Calculated properties

According to r2SCAN, the (001) surface plane of Ir₉O (#11) (slab: large) has an E_ad of H using r²SCAN of -0.36 eV, a CH₃ adsorption energy (r2SCAN) of 0.40 eV and a r²SCAN adsorption energy difference ΔE_H − ΔE_CH₃ of -0.76 eV. According to r2SCAN, the (001) surface plane of Sr₄La₁₂Ni₁₆Sn₂₉Sb₃ (#35) (slab: large) has an E_ad of H using r²SCAN of -0.20 eV, a CO adsorption energy (r2SCAN) of -0.46 eV and a r²SCAN adsorption energy difference ΔE_H − ΔE_CO of 0.27 eV. At the r2SCAN level, the (0001) surface of LiPt2 (P-3m1) (slab: large) shows an E_ad of H using r²SCAN of -0.33 eV, an OOH adsorption energy (r2SCAN) of 4.79 eV and a r²SCAN adsorption energy difference ΔE_H − ΔE_OOH of -5.12 eV. According to r2SCAN, the (0001) surface of Hf2Ta5Fe6 (R-3m) has an E_ad of H using r²SCAN of -0.74 eV. At the r2SCAN level, the (001) surface of NbIr3PdAl (C2/m) (slab: large) shows an E_ad of H using r²SCAN of -0.38 eV. According to r2SCAN, the (100) surface plane of Tb₆ThSe₈ (#225) (slab: large) has an E_ad of H using r²SCAN of -0.41 eV. According to r2SCAN, the (111) surface of Ni2B (Fm-3m) has an E_ad of H using r²SCAN of 0.00 eV, a CH₃ adsorption energy (r2SCAN) of 1.01 eV and a r²SCAN adsorption energy difference ΔE_H − ΔE_CH₃ of -1.01 eV. According to r2SCAN, the (001) surface plane of Ca₃Pd₄Pb₁₃ (#51) has an E_ad of H using r²SCAN of 0.62 eV, a CO adsorption energy (r2SCAN) of -0.03 eV and a r²SCAN adsorption energy difference ΔE_H − ΔE_CO of 0.66 eV.